a-Al2O3 between two TaN(001) contacts (4.8 extra O/nm²), Al atom (bonded to 1 F at 1.71 Å and 3 O at 1.75 to 1.79 Å; bonded to the added F; 3.5 Å into the amorphous Al2O3 from the electrode's outer plane) at interstitial F (2.0 Å into the amorphous Al2O3 from the electrode's outer plane) in a stack by PBEsol ΔSCF on r2SCAN geometries (remark: atoms' shifts narrowly missed their lab check; one small model of the interface; the stack has a lower, rebuilt form; the oxide's binding energies are probably too high) -> Al 2p BE (vs. EF, calibrated to one measured line) 75.95 eV
Mo(110)/a-Al2O3/Mo(110), Al atom (bonded to 4 O at 1.70 to 1.82 Å; 5.2 Å into the amorphous Al2O3 from the electrode's outer plane) in a stack by PBEsol ΔSCF on r2SCAN geometries (remark: atoms' shifts narrowly missed their lab check; one small model of the interface; the stack has a lower, rebuilt form; the oxide's binding energies are probably too high) -> Al 2p BE (vs. EF, calibrated to one measured line) 75.01 eV